{"compound": "polar orthorhombic (Pca21) HfO2 with Lu on 6.25% of the cation sites and compensating vacancies on 1.56% of the O sites", "system": "(111) film at +2% biaxial strain, one quasi-random Hf30Lu2O63 cell, single domain, axis 1 the long one and 3 along the polarization as counted from fluorite", "method": "DFT-LDA", "remark": "not checked against measurements", "stiffness tensor element c11 [GPa]": 352, "stiffness tensor element c22 [GPa]": 388, "stiffness tensor element c33 [GPa]": 387, "stiffness tensor element c23 [GPa]": 124, "stiffness tensor element c13 [GPa]": 106, "stiffness tensor element c12 [GPa]": 135}
{"compound": "Ca,Nb-codoped polar orthorhombic HfO2 (Pca2₁) with 6.25% Ca and 12.5% Nb on the cation sites", "system": "stress-free, one Hf26Nb4Ca2O64 SQS, monodomain, 1 = long axis, 3 = polarization direction with fluorite as the nonpolar reference", "method": "r2SCAN+rVV10", "remark": "not checked against measurements; linear only in small strains", "stiffness tensor element c11 [GPa]": 355, "stiffness tensor element c22 [GPa]": 393, "stiffness tensor element c33 [GPa]": 387, "stiffness tensor element c23 [GPa]": 132, "stiffness tensor element c13 [GPa]": 117, "stiffness tensor element c12 [GPa]": 138}
{"compound": "polar orthorhombic (Pca21) ZrO2 with Zn on 6.25% of the cation sites and W on 6.25% of the cation sites", "system": "stress-free, one quasi-random Zr28Zn2W2O64 cell, single domain, axis 1 the long one and 3 along the polarization as counted from fluorite", "method": "HSE06 hybrid DFT", "remark": "not checked against measurements", "stiffness tensor element c11 [GPa]": 240, "stiffness tensor element c22 [GPa]": 355, "stiffness tensor element c33 [GPa]": 362, "stiffness tensor element c23 [GPa]": 115, "stiffness tensor element c13 [GPa]": 60, "stiffness tensor element c12 [GPa]": 89}
{"compound": "polar orthorhombic (Pca21) HfO2 with K on 6.25% of the cation sites and compensating vacancies on 4.69% of the O sites", "system": "stress-free, one Hf30K2O61 SQS, monodomain, 1 = long axis, 3 = polarization direction with fluorite as the nonpolar reference", "method": "r2SCAN meta-GGA", "remark": "not checked against measurements; the polar phase is strongly distorted", "stiffness tensor element c11 [GPa]": 305, "stiffness tensor element c22 [GPa]": 349, "stiffness tensor element c33 [GPa]": 352, "stiffness tensor element c23 [GPa]": 114, "stiffness tensor element c13 [GPa]": 91, "stiffness tensor element c12 [GPa]": 110}